DFT results

| Crystal | Symmetry | Case | measured | Functional | ΔE<sub>f</sub> [eV atom⁻¹] |
|---|---|---|---|---|---|
| tetragonal strontium molybdate(VI) | - | - | formation enthalpy -2.67 eV/atom (298 K) | DFT (PBE) | -2.58 |
| Lu2NiMnO6 | P21/c | - | - | r2SCAN meta-GGA | -2.83 |
| ScVB4 | Cmmm | - | - | DFT (PBE) | -0.75 |
| Ba2AgTa3O10 | C2/m | - | - | r2SCAN+rVV10 | -2.98 |
| FeNa<sub>2</sub>KF<sub>6</sub> | No. 12 | - | - | r2SCAN+U | -2.79 |
| BiRhSm | No. 62 | - | - | r2SCAN meta-GGA | -0.83 |
| Al<sub>3</sub>Ru<sub>2</sub>Re<sub>3</sub>V<sub>2</sub> | No. 166 | treated as non-magnetic | - | r2SCAN meta-GGA | -0.40 |
| LiFe2WO6 | Fdd2 | - | - | r2SCAN+U | -1.92 |
| FeCa<sub>3</sub>SrO<sub>5</sub> | No. 10 | - | - | r2SCAN+U | -2.82 |
| ScNaP<sub>2</sub>Se<sub>6</sub> | No. 146 | - | - | r2SCAN meta-GGA | -0.85 |
| OsRe<sub>3</sub>ScSi<sub>2</sub> | No. 10 | - | - | r2SCAN meta-GGA | -0.48 |
| LiGe<sub>2</sub>ICl<sub>4</sub> | No. 5 | - | - | rev-vdW-DF2 | -1.06 |
| (C<sub>2</sub>H<sub>3</sub>N)<sub>2</sub>(Br<sub>2</sub>) | No. 12 | - | - | HSE06+D3 | -0.01 |
| Ga<sub>3</sub>ScN<sub>4</sub> | No. 221 | - | - | r2SCAN meta-GGA | -0.60 |
| MoMnLiF<sub>6</sub> | No. 163 | - | - | r2SCAN meta-GGA | -2.83 |
| Pt<sub>5</sub>BaSb<sub>3</sub> | No. 63 | - | - | r2SCAN meta-GGA | -0.61 |